DFT results

The (100) surface of Mo5Ag (space group P2/m) (10.7 Å film) was studied in HISS, where its density of states within about 0.2 eV of the Fermi level equals 0.544 states/eV per atom.
Within HSEsol, the tetragonal MnCoGa(1 1 0) surface (space group I4mm, #107) (4.2 Å film) is found to have a density of states within about 0.2 eV of the Fermi level of 0.324 states/eV per atom, a spin polarisation near the Fermi level of 17.26 % and a largest spin moment on one atom of 3.879 μB.
V (space group Im-3m) was studied in DFT-LDA, where its density of states within about 0.2 eV of the Fermi level equals 1.816 states/eV per atom and its mean Fermi velocity equals 3.943 10⁵ m/s.
the hexagonal ScAl2(10-10) surface (space group P63/mmc, #194) (4.6 Å film) was studied in r2SCAN+rVV10, where its density of states within about 0.2 eV of the Fermi level equals 0.513 states/eV per atom.
Within r2SCAN+SOC, the orthorhombic TaPd6Cu5(0 1 0) surface (space group Cmmm, #65) (11.8 Å film) is found to have a density of states within about 0.2 eV of the Fermi level of 0.312 states/eV per atom.
the tetragonal Y5RhAu4(1 1 0) surface (space group P4/mmm, #123) (7.5 Å film) was studied in GGA-PBEsol, where its density of states within about 0.2 eV of the Fermi level equals 0.764 states/eV per atom.
the hexagonal YZrB4(11-20) surface (space group P6/mmm, #191) (9.6 Å film) was studied in r2SCAN meta-GGA, where its density of states within about 0.2 eV of the Fermi level equals 0.332 states/eV per atom.
the tetragonal Nb5Pd4Au(1 1 0) surface (space group P4/mmm, #123) (7.9 Å film) was studied in HISS, where its density of states within about 0.2 eV of the Fermi level equals 0.635 states/eV per atom.